CoF2 (P42/mnm) was studied in DFT-LDA (remark: in its own antiferromagnetic order), where its magnetization M equals 0.00 μB per atom. the Ce-Pd-Bi compound Ce3Pd3Bi4 (I-43d, no. 220) was studied in r2SCAN+D4 (remark: in its own antiferromagnetic order), where its magnetization M equals 0.00 μB per atom. Within B3LYP, TbFeO3 (terbium iron oxide) (Pnma, no. 62) (remark: in its own antiferromagnetic order; 4f moments left out) is found to have a magnetization M of 0.00 μB per atom. 1T-NiTe2 (P-3m1, no. 164) was studied in vdW-DF-cx, where its magnetization M equals 0.00 μB per atom. the Sc-Al compound Sc2Al (P63/mmc, no. 194) was studied in r²SCAN, where its magnetization M equals 0.25 μB per atom. Within optB86b-vdW, CdI2-type VCl2 (remark: in its own antiferromagnetic order) is found to have a magnetization M of 0.00 μB per atom. Within B3LYP, alpha-MoMnO4 (C2/m, no. 12) (remark: in its own antiferromagnetic order) is found to have a magnetization M of 0.00 μB per atom. TaCl3 (C2/m) was studied in vdW-DF3-opt2, where its magnetization M equals 0.00 μB per atom. CeVO4 (I41/amd) was studied in GGA-PBE, where its magnetization M equals 0.17 μB per atom. Within LAK, CuAu-I-type PtMn (remark: in its own antiferromagnetic order) is found to have a magnetization M of 0.00 μB per atom. Within revTPSS, monoclinic MoO2 is found to have a magnetization M of 0.00 μB per atom. Within revTPSS, TiOCl (Pmmn, no. 59) (remark: it relaxed far from the starting structure) is found to have a magnetization M of 0.00 μB per atom.